DFT results

* titanium disilicide [Fddd], bound I–vacancy pair, with the vacancy on the Ti site,: PBEsol on rescaled r2SCAN geometries (remark: not checked against measurements; the small cell strains the interstitial, raising its energy) log₁₀ cv for 50% I trapping at 100 °C (cv in vacancies per host atom) -38.7, log₁₀ cv for 50% I trapping at 400 °C (cv in vacancies per host atom) -21.8, log₁₀ cv for 50% I trapping at 800 °C (cv in vacancies per host atom) -14.0
* tantalum(III) nitride [P-62m], bound I–vacancy pair, with the vacancy on the Ta site,, minimum-energy site among the crystallographically distinct Ta positions: PBEsol on rescaled r2SCAN geometries (remark: not checked against measurements; the small cell strains the interstitial, raising its energy; includes the vacancy's move to another kind of site) log₁₀ cv for 50% I trapping at 100 °C (cv in vacancies per host atom) -109.0, log₁₀ cv for 50% I trapping at 400 °C (cv in vacancies per host atom) -60.7, log₁₀ cv for 50% I trapping at 800 °C (cv in vacancies per host atom) -38.3
* tantalum(IV) carbide [Fm-3m], bound I–vacancy pair, with the vacancy on the Ta site,: PBEsol on rescaled r2SCAN geometries (remark: not checked against measurements; the small cell strains the interstitial, raising its energy) log₁₀ cv for 50% I trapping at 100 °C (cv in vacancies per host atom) -115.4, log₁₀ cv for 50% I trapping at 400 °C (cv in vacancies per host atom) -63.7, log₁₀ cv for 50% I trapping at 800 °C (cv in vacancies per host atom) -39.8